Calculated properties

NaI3Br3 (space group P-1, no. 2) was studied in r2SCAN+rVV10, where its formation energy from the elements equals -0.54 eV/atom. Within r2SCAN meta-GGA, NaZn2As2H (space group P3m1, no. 156) is found to have a calculated Eg (direct) of 0.52 eV. Within r2SCAN+D4, AsPS3 (space group P1, no. 1) is found to have an atomic volume of 23.9 Å³ per atom. CaCu5-type ThFe5 was studied in DFT (PBEsol), where its phonon-limited electrical resistivity at 300 K in the lowest-resistivity direction equals 25.77 μΩ·cm, its average transport spin polarization P (phonon scattering only) equals 2 %, its magnitude of the mean phonon-limited current spin polarization equals 2 % and its maximum spin polarization of the phonon-limited current over all directions equals 5 %. Within rev-vdW-DF2, ZrBr2 (space group P6_3/mmc, no. 194) is found to have an atomic volume of 24.8 Å³ per atom. Within rev-vdW-DF2, Na2PdBr6 (space group P-31m, no. 162) is found to have an atomic volume of 27.8 Å³ per atom. YSn2TaO6 (space group Fm-3m, no. 225) was studied in r2SCAN meta-GGA, where its formation energy from the elements equals -2.33 eV/atom. KLiCo2O4 (space group R-3m) was studied in r2SCAN+rVV10, where its magnetic moment equals 0.00 μB/atom.